At the MACE-MPA-0 (machine-learned potential) level, IrCo2 [P-3m1, trigonal] shows a ΔHf of 0.08 eV atom⁻¹.

According to DFT-r2SCAN, Hg3SI [Pm-3m, cubic] has a ΔHf of -0.04 eV atom⁻¹.